formula & space group & case & functional & DD-RSH-CAM ionization potential [eV] & depth of the DD-RSH-CAM conduction band minimum below the vacuum level [eV] \\
\hline
orthorhombic Hf1 Rb2 S3 & Pnma, no. 62 & (010) facet & DD-RSH-CAM, as a correction to r²SCAN & 5.11 & 1.04 \\